Calculated properties

With DFT-PBE, we obtain for rock-salt HfN [Fm-3m] a density of states within about 0.2 eV of the Fermi level of 0.308 states/eV per atom, a mean Fermi velocity of 10.86 10⁵ m/s, a shear modulus (Hill average) of 155.2 GPa, a Young's modulus (Hill average) of 392.0 GPa, an elastic constant C11 of 584.5 GPa and an elastic constant C12 of 120.3 GPa. Measurements on it find a shear modulus of 174 GPa (rock salt), a Young's modulus of 420 GPa (ceramic, 298 K, stoichiometric, porosity unknown), a C11 of 679 GPa (rock salt) and a C12 of 119 GPa (rock salt).
With DFT-PBE, we obtain for V2AlC MAX phase [P63/mmc] a density of states within about 0.2 eV of the Fermi level of 0.581 states/eV per atom.
Calculations on Ta2Mo3 [R-3m] with LDA (VWN) yield a density of states within about 0.2 eV of the Fermi level of 0.494 states/eV per atom.
Calculations on AgCuAl [P3m1] with optB88-vdW yield a density of states within about 0.2 eV of the Fermi level of 0.310 states/eV per atom and a mean Fermi velocity of 9.448 10⁵ m/s.
With DFT-PBEsol, we obtain for hexagonal Mo2SbP [P-6m2] a density of states within about 0.2 eV of the Fermi level of 0.607 states/eV per atom, a mean Fermi velocity of 4.721 10⁵ m/s, a shear modulus (Hill average) of 104.4 GPa, a Young's modulus (Hill average) of 265.2 GPa, an elastic constant C11 of 271.5 GPa and an elastic constant C12 of 112.0 GPa.
Calculations on cubic TiTaNb2 [Fm-3m] with DFT (r2SCAN) yield a density of states within about 0.2 eV of the Fermi level of 1.787 states/eV per atom, a mean Fermi velocity of 4.220 10⁵ m/s, a Drude plasma energy (mean over directions) of 7.669 eV and a resistivity times mean free path, ρλ (mean over directions) of 4.138 10⁻¹⁶ Ω m².
With LDA (VWN), we obtain for cubic V3Si a density of states within about 0.2 eV of the Fermi level of 1.567 states/eV per atom.
Calculations on cubic LaPb3 [Pm-3m] with DFT-PBEsol yield a density of states within about 0.2 eV of the Fermi level of 0.667 states/eV per atom, a shear modulus (Hill average) of 23.99 GPa, a Young's modulus (Hill average) of 62.86 GPa, an elastic constant C11 of 76.24 GPa, an elastic constant C12 of 44.66 GPa and an elastic constant C44 of 31.75 GPa.
Calculations on alpha-Sn [Fd-3m] (-0.8% biaxial strain in the (110) plane) with r2SCAN+SOC yield a density of states within about 0.2 eV of the Fermi level of 0.036 states/eV per atom.
With DFT-PBE, we obtain for rhombohedral TaVWC2 [R3m] a density of states within about 0.2 eV of the Fermi level of 0.631 states/eV per atom.
With DFT (LDA), we obtain for L12 LuAl3 a density of states within about 0.2 eV of the Fermi level of 0.301 states/eV per atom, a mean Fermi velocity of 8.117 10⁵ m/s, a Drude plasma energy (mean over directions) of 6.117 eV and a resistivity times mean free path, ρλ (mean over directions) of 12.69 10⁻¹⁶ Ω m².
With DFT-PBEsol, we obtain for cubic Mo3Ge [Pm-3n] (on the lattice of V3Ge) (remark: doubtful) a density of states within about 0.2 eV of the Fermi level of 0.356 states/eV per atom.
Calculations on ScAu2Al [Fm-3m] with DFT (r2SCAN) yield a density of states within about 0.2 eV of the Fermi level of 0.425 states/eV per atom and a mean Fermi velocity of 7.369 10⁵ m/s.
Calculations on tetragonal ZrS [P4/nmm] with AM05 yield a density of states within about 0.2 eV of the Fermi level of 0.663 states/eV per atom.
Calculations on tetragonal RuIrCuAl [P4mm] with DFT-PBE yield a density of states within about 0.2 eV of the Fermi level of 0.903 states/eV per atom and a mean Fermi velocity of 2.649 10⁵ m/s.
Calculations on tetragonal AlNiBN [P4/nmm] with DFT (r2SCAN) yield a density of states within about 0.2 eV of the Fermi level of 0.161 states/eV per atom.